DFT results

Q: What does VASP (RPBE) give for Rh-covered Ir(111) at a strain of −2%?
A: The lowest exchange energy with the second layer is -0.06 eV, the height of OH above the scaling line is -0.01 eV and the overpotential of oxygen reduction is 1.18 V.

Q: What does RPBE give for Ir(111)-supported Pt₃Au at 400 °C under a pressure of 10000 Pa?
A: The lowest exchange energy with the second layer is 0.81 eV, the barrier of O + H is 0.87 eV and the barrier of OH + H is 0.29 eV.